Computed values

Task: estimate the GGA-PBEsol result for an AgPS3(010) slab (C2/m) (10.1 Å film).
Answer: ionisation energy 5.37 eV

Task: estimate the GGA-PBE result for a Ca2NI(11-20) slab (R-3m) (7.5 Å film).
Answer: CBM depth below vacuum 2.09 eV

Task: estimate the PET-OMat-S (machine-learned potential) result for silicon incorporated on the phosphorus sublattice (Si_P) (site 2 of 2) in Lu4P2S3 (P-6m2) (1 in 6).
Answer: ΔE_sub 1.59 eV

Q: What does r²SCAN give for KNaAg4S3 (Cm) (remark: doubtful: the gap is so narrow that the bands may be inverted)?
A: The electron band mass is 0.20 m_0.

Q: What does GGA-PBEsol give for a neutral calcium antisite on the indium site (Ca_In) in CaIn2 (P6_3/mmc) (36-atom cell)?
A: The average outward relaxation of the first-neighbor shell around the defect is 0.029 Å and the displacement d_max of the most displaced host atom is 0.131 Å.

Task: estimate the r²SCAN result for InGa4P5 (Cm).
Answer: unit-cell parameter a 12.98 Å, b-axis length 3.910 Å, c 9.599 Å, ρ_calc 4.291 g cm⁻³, ⟨dNN⟩ 2.375 Å and lattice angle β of the conventional cell 119.4 deg

Q: What does r²SCAN give for a neutral Hf-on-Ti antisite in Hf3TiC4 (C2/m) (32-atom cell, from the pure elements) (remark: doubtful: it includes the strain energy of another functional's geometry)?
A: The E_f is -0.21 eV.

Task: estimate the LDA result for SnZnSe2 (R3m) (remark: without LO-TO splitting).
Answer: highest-frequency Γ mode without LO–TO splitting 250 cm-1

Q: What does GGA-PBEsol give for CdMgGa4O8 (F-43m)?
A: The V/N is 11.0 A^3/atom.

Q: What does PET-OMAD-S (machine-learned potential) give for a HfSnO4(001) slab (P2_1/c) (8.0 Å film)?
A: The surface formation energy is 1.50 J/m^2.

Q: What does PET-OMat-S (machine-learned potential) give for yttrium incorporated on the sodium sublattice (Y_Na) in NaTh3 (Pm-3m) (1 in 8)?
A: The ΔE_sub is -1.49 eV.

Q: What does HSE give for GeSb2Te4 (R3m)?
A: The calculated band gap Eg is 0.42 eV.